Within PBE, SnGe₃O₈ (space group #12) (biaxially strained by +1% in the (001) plane) is found to have a mean atomic volume of 10.5 Å³ per atom.